Simulation summary

Crystal, Space group, Case, Functional, PBEsol work of adhesion Wad of the interface with Cu(111) [J m⁻²]
B2Ir5Mg2Si, P4/mbm, "partner: Cu(111), face: (0 0 1)", GGA-PBEsol, 3.85